Computed values

[DFT (PBEsol)] rhombohedral Bi₂HgRb₂Cs₂ (112̄0) surface (space group R3̄m), t_film = 15.9 Å: E_surf = 0.20 J/m²
[DFT (r2SCAN)] tetragonal AlCuMg₂ (110) surface (space group P4mm), t_film = 6.4 Å: E_surf = 0.93 J/m²
[r²SCAN+SOC] tetragonal SnLaMg (100) surface (space group I4/mmm), t_film = 9.1 Å (remark: doubtful: it includes the strain energy of another functional's geometry): E_surf = 1.07 J/m²
[r²SCAN+D3(BJ)] orthorhombic Nb₂TaGe₆ (001) surface (space group C222), t_film = 20.2 Å (remark: doubtful: it includes the strain energy of another functional's geometry): E_surf = 2.21 J/m²
[DFT (r2SCAN)] Tb2O3 (space group P-3m1), (0001) surface, 11.5 Å film (remark: doubtful: the cell isn't fully relaxed): E_surf = 5.86 J/m²
[MS0] orthorhombic CrIn₂TeO₈ (010) surface (space group Cmmm), t_film = 10.3 Å (remark: doubtful: it includes the strain energy of another functional's geometry): E_surf = 0.62 J/m²
[mBEEF] tetragonal AgY₄La (101) surface (space group P4/mmm), t_film = 10.4 Å (remark: doubtful: it includes the strain energy of another functional's geometry): E_surf = 1.00 J/m²
[r²SCAN+rVV10] hexagonal MoZnN₂ (112̄0) surface (space group P6₃/mmc), t_film = 7.2 Å: E_surf = 3.07 J/m²
[PET-OMat-S (machine-learned potential)] Ba4CuZn (space group P4/mmm), (101) surface, 11.5 Å film: E_surf = 0.22 J/m²
[r²SCAN+rVV10+SOC] SrCuBi (space group P-6m2), (11-20) surface, 18.2 Å film (remark: doubtful: it includes the strain energy of another functional's geometry): E_surf = 0.87 J/m²
[DFT (r2SCAN)] tetragonal GaRuSr (101) surface (space group P4/nmm), t_film = 7.5 Å: E_surf = 1.07 J/m²
[HSE12s] Sc6PtSe2 (space group P-62m), (10-10) surface, 6.5 Å film (remark: doubtful: it includes the strain energy of another functional's geometry): E_surf = 0.67 J/m²
[r²SCAN+D3(BJ)-ATM+SOC] hexagonal PtIrTi (101̄0) surface (space group P6₃/mmc), t_film = 11.3 Å (remark: doubtful: it includes the strain energy of another functional's geometry): E_surf = 2.37 J/m²
[SOGGA] Fe5PtPdNi3 (space group Amm2), (010) surface, 3.6 Å film (remark: doubtful: it includes the strain energy of another functional's geometry): E_surf = 2.63 J/m²
[HISS] orthorhombic BiPtCuS₃ (001) surface (space group P2₁2₁2₁), t_film = 18.7 Å (remark: doubtful: it includes the strain energy of another functional's geometry): E_surf = 0.28 J/m²
[hybrid DFT (HSE06)] hexagonal AlCrTaC (101̄0) surface (space group P6₃mc), t_film = 5.1 Å (remark: doubtful: it includes the strain energy of another functional's geometry): E_surf = 1.88 J/m²
[DFT-LDA] tetragonal PdCoP (100) surface (space group P4/nmm), t_film = 5.3 Å (remark: doubtful: it includes the strain energy of another functional's geometry): E_surf = 2.11 J/m²
[hybrid DFT (HSE06)] AgCl (space group P42/mnm), (100) surface, 14.1 Å film (remark: doubtful: it includes the strain energy of another functional's geometry): E_surf = 0.13 J/m²
[MACE-MPA-0 (machine-learned potential)] Ti6NO2 (space group P-31m), (11-20) surface, 10.2 Å film: E_surf = 2.21 J/m²
[PET-MAD-S 1.6+D3(BJ) (machine-learned potential)] trigonal Ba₃Se₂Po (101̄0) surface (space group P3̄m1), t_film = 16.4 Å: E_surf = 0.94 J/m²
[DFT (PBEsol)] cubic Zn₂Mo₃N (001) surface (space group P4₁32), t_film = 8.4 Å: E_surf = 2.68 J/m²
[r²SCAN+SOC] orthorhombic InCuAu₃ (100) surface (space group Pmmn), t_film = 8.3 Å: E_surf = 0.92 J/m²
[DFT (r2SCAN)] tetragonal Fe₄ZrSi₂ (001) surface (space group P4₂/mnm), t_film = 5.5 Å: E_surf = 2.30 J/m²
[DFT (r2SCAN)] tetragonal SnHgNa₂Se₄ (100) surface (space group I4̄), t_film = 10.1 Å: E_surf = 0.23 J/m²
[r²SCAN+SOC] monoclinic Sc₃Te₂S₂ (010) surface (space group C2/m), t_film = 9.4 Å (remark: doubtful: it includes the strain energy of another functional's geometry): E_surf = 0.74 J/m²
[DFT (PBEsol)] Ga3BN3P (space group P3m1), (11-20) surface, 6.4 Å film: E_surf = 1.47 J/m²
[DFT (PBEsol)] Sc4GaC2Sb (space group P-6m2), (11-20) surface, 5.0 Å film: E_surf = 1.63 J/m²
[N12] tetragonal Al₄Ni₂RhIr (110) surface (space group P4/mmm), t_film = 4.1 Å (remark: doubtful: it includes the strain energy of another functional's geometry): E_surf = 2.08 J/m²
[PET-OMat-S (machine-learned potential)] tetragonal Fe2B (space group I4/mcm), (101) surface, 4.8 Å film: E_surf = 2.74 J/m²
[MACE-MPA-0 (machine-learned potential)] hexagonal Sn₂Al₃CoSc₃ (101̄0) surface (space group P6̄2m), t_film = 6.0 Å: E_surf = 0.99 J/m²
[DFT (PBEsol)] TiRuAgAl (space group I-4m2), (100) surface, 3.7 Å film: E_surf = 1.65 J/m²
[MACE-MPA-0 (machine-learned potential)] tetragonal Ag₈Sb (100) surface (space group I4/mmm), t_film = 8.7 Å: E_surf = 0.78 J/m²